DFT results

With DFT (r2SCAN), we obtain for Br6K2S (#225) an average electron effective mass of 0.34 m0. With DFT-PBEsol, we obtain for Cd2HgTe4Zn (#25) an average electron effective mass of 0.03 m0. Calculations on H6PdSr (#166) with TASK yield an average electron effective mass of 0.39 m0. With mBJ, we obtain for O8PbZr3 (#215) an average electron effective mass of 1.51 m0. With DFT-PBEsol, we obtain for Li2PSbSr2 (#187) an average electron effective mass of 0.39 m0. Calculations on AgF6PbRb (#149) with hybrid DFT (HSE06) yield an average electron effective mass of 0.89 m0. Calculations on Ba2SeH2 (I4/mmm) with hybrid DFT (HSE06) yield an average electron effective mass of 0.46 m0. With DFT-PBEsol, we obtain for BaCa5O18Sr2Ta4 (#174) an average electron effective mass of 1.51 m0. Calculations on Mg3ZnO2S2 (C2) with DFT (r2SCAN) yield an average electron effective mass of 0.27 m0. With hybrid DFT (HSE06), we obtain for Lu4O14ScTa2Y (#12) an average electron effective mass of 1.07 m0. Calculations on HfTi3Si2C6 (P3m1) with hybrid DFT (HSE06) yield an average electron effective mass of 0.78 m0. Calculations on Al2HfPbSe6 (#148) with LAK (remark: doubtful) yield an average electron effective mass of 0.69 m0. Calculations on As2CuLiSr2 (#187) with vdW-DF-C09 yield an average electron effective mass of 0.07 m0. With DFT (r2SCAN), we obtain for Cd3Hg2Te5 (#44) an average electron effective mass of 0.04 m0. With HSEsol, we obtain for Al2Ga3P3Se3 (#6) an average electron effective mass of 0.44 m0. With DFT (r2SCAN), we obtain for AsPPdRb2 (#11) (remark: doubtful) an average electron effective mass of 0.89 m0.